Calculations on N-doped Au Σ5 (210)[001] symmetric tilt grain boundary (fcc) (most stable site, one solute atom per 0.76 nm²) with DFT (r2SCAN) yield a nearest Au neighbour distance from the N solute of 2.07 Å, a Bader charge of solute N of -0.77 e and a Voronoi cell volume of the N solute of 13.7 Å^3.